First-principles data

r2SCAN with HSE06 band edges run on alpha-BaZn2As2 [Pnma], K on Ba's site finished: transition level above valence band (0/-1) = 0.01 eV, transition level below conduction band (0/-1) = 0.77 eV
r2SCAN with HSE06 band edges run on TbLiSe2 [R-3m, #166], F(Se) defect (remark: further charges may be stable; 4f levels left out) finished: transition level above valence band (+1/0) = 2.29 eV, transition level below conduction band (+1/0) = 0.02 eV
DD-RSH-CAM run on zircon-type VScO4 [I4_1/amd, #141], vanadium antisite on the Sc site (remark: further charges may be stable) finished: transition level above valence band (+2/+1) = 1.04 eV, transition level below conduction band (+2/+1) = 4.60 eV, transition level above valence band (+1/0) = 1.90 eV, transition level below conduction band (+1/0) = 3.74 eV
HSE06 run on CuYBaSe3 [Cmcm, #63], Mg(Cu) defect (remark: further charges may be stable) finished: transition level above valence band (+1/0) = 1.74 eV, transition level below conduction band (+1/0) = 0.04 eV
r2SCAN+rVV10 with HSE06 band edges run on orthorhombic SiAs2 [Pbam], O on As's site, site 4g at 0.17 0.29 0 finished: transition level above valence band (+1/0) = 0.35 eV, transition level below conduction band (+1/0) = 1.15 eV, transition level above valence band (0/-1) = 0.96 eV, transition level below conduction band (0/-1) = 0.54 eV
DD-RSH-CAM run on ZrMgN2 [I4_1/amd, #141], Zr(Mg) defect (remark: further charges may be stable) finished: transition level above valence band (+2/+1) = 1.75 eV, transition level below conduction band (+2/+1) = 0.00 eV, transition level above valence band (+1/0) = 1.75 eV, transition level below conduction band (+1/0) = 0.00 eV
r2SCAN with HSE06 band edges run on Ba2SrSeO6 [Fm-3m], Li on Sr's site finished: transition level above valence band (0/-1) = 0.89 eV, transition level below conduction band (0/-1) = 3.67 eV
HSE06 run on GaScSr2S5 [Cmc2_1, #36], F(S) defect, Wyckoff position 4a (0, 0.35, 0.68) (remark: further charges may be stable) finished: transition level above valence band (+1/0) = 2.88 eV, transition level below conduction band (+1/0) = 0.05 eV
r2SCAN+rVV10 with HSE06 band edges run on Ba4TiSb4 [P42/nmc], C on Sb's site finished: transition level above valence band (+1/0) = 0.20 eV, transition level below conduction band (+1/0) = 0.88 eV, transition level above valence band (0/-1) = 0.25 eV, transition level below conduction band (0/-1) = 0.83 eV
HSE06 run on InLiK2As2 [Cmce, #64], Ba(K) defect, 8f site at (0, 0.17, 0.73) finished: transition level above valence band (+1/0) = 1.40 eV, transition level below conduction band (+1/0) = 0.02 eV
PBE0 run on β-Ga2O3 [C2/m], S on O's site next to a vacancy of Ga (remark: S_O–v_Ga(+3) can rearrange into a lower defect; S_O–v_Ga can rearrange into a lower defect) finished: transition level above valence band (+3/0) = 2.92 eV
DD-RSH-CAM run on MoZnTeO6 [P2_12_12, #18], Ho(Te) defect (remark: further charges may be stable; 4f levels left out) finished: transition level above valence band (+1/-1) = 2.00 eV, transition level below conduction band (+1/-1) = 3.02 eV
DD-RSH-CAM run on Ba2SeS [R-3m, #166], F(Se) defect (remark: further charges may be stable) finished: transition level above valence band (+1/0) = 3.55 eV, transition level below conduction band (+1/0) = 0.04 eV
r2SCAN with HSE06 band edges run on SnSrO3 [Imma, #74], Al(Sn) defect (remark: further charges may be stable; The perfect crystal gains by a distortion that a defect or a carrier set off in another calculation, so it is probably unstable at 0 K, and these numbers are for the undistorted form) finished: transition level above valence band (0/-1) = 1.05 eV, transition level below conduction band (0/-1) = 2.42 eV
HSE06 run on 3C-SiC [F-43m], Sr on Si's site finished: transition level above valence band (-1/-2) = 2.09 eV, transition level below conduction band (-1/-2) = 0.14 eV
r2SCAN with HSE06 band edges run on InCa3P3 [Pnma, #62], Mg(In) defect finished: transition level above valence band (0/-1) = 0.02 eV, transition level below conduction band (0/-1) = 1.66 eV